First-principles data

[r2SCAN meta-GGA] ordered Hf₀.₅Ti₀.₅NbCN (space group #156): density of states within about 0.2 eV of the Fermi energy = 0.203 states/eV per atom
[PBEsol+D3(BJ)] ordered KCl₀.₅Br₀.₅ (space group #166): calculated energy gap = 4.7 eV
[DFT (PBEsol)] ordered Ba₀.₅Sr₀.₅ZrO₃ (space group #225): Poisson's ratio (Voigt–Reuss–Hill average) = 0.254, polycrystalline P-wave velocity = 7.086 km/s, S-wave velocity of the polycrystalline material = 4.069 km/s, θD^el = 553.6 K
[SevenNet-l3i5 (machine-learned potential)] TaSbO₅ (space group #63): formation energy from the elements = -1.9 eV per atom
[MACE-MPA-0 (machine-learned potential)] pyrochlore bismuth stannate: atomic volume = 14 A^3/atom
[MACE-MPA-0 (machine-learned potential)] CoBrCl, 2D form, in-plane εxx = εyy = +0.5% (remark: without LO-TO splitting): highest Γ-point phonon frequency = 197 cm-1
[DFT (PBE)] SiGe (space group P-6m2): atomic volume = 22 A^3/atom
[GLLB-SC] ordered Sn₀.₇₅Ge₀.₂₅O (space group #12), under an applied pressure of 3 GPa (remark: doubtful): orientationally averaged effective hole mass (harmonic average) = 1.359 m_0
[MACE-MPA-0 (machine-learned potential)] GaSe, sheet, +2% biaxial strain in its plane: min. optical phonon freq. at Γ (imag. as negative) = 54.20 cm-1
[DFT (PBEsol)] bcc vanadium, biaxially strained by +1% in the (110) plane: ρ_calc = 6.493 g/cm³, average nearest-neighbor distance = 2.547 angstrom, shortest V–neighbor distance in the first coordination shell = 2.547 angstrom, d_max from V to its first coordination shell = 2.588 angstrom, out-of-plane strain ε⊥ for the (110) orientation = -1.389 %; vs experiment: unstrained V (Im-3m): density = 6100 kg/m³ (at STP)
[GFN1-xTB (tight binding)] ordered Ge₀.₂₅Si₀.₇₅ (space group #156), [0001] axis strained uniaxially by +0.8%: min. optical phonon freq. at Γ (imag. as negative) = 78.61 cm-1
[MACE-MPA-0 (machine-learned potential)] In2GaAlSb4 (space group Pmm2): formation energy from the elements = -0.1 eV per atom
[DFT (PBE)] CuZn2O3 (space group P3m1): highest spin moment of any atom = 0.151 μB
[rSCAN] GeCSi₆ (space group #8), biaxially strained by -2.4% in the (100) plane: density of states within about 0.2 eV of the Fermi energy = 0.084 states/eV per atom
[r2SCAN meta-GGA] ordered In₀.₅Ga₀.₅As₀.₇₅Sb₀.₂₅ (space group #156): calculated energy gap = 0.0 eV
[DFT (PBEsol)] ordered MgSn₀.₅Si₀.₅N₂ (space group #82), (001) in-plane biaxial strain of +2%, no out-of-plane cell relaxation: average nearest-neighbor distance = 1.907 angstrom, shortest N–neighbor distance in the first coordination shell = 1.781 angstrom, d_max from N to its first coordination shell = 1.781 angstrom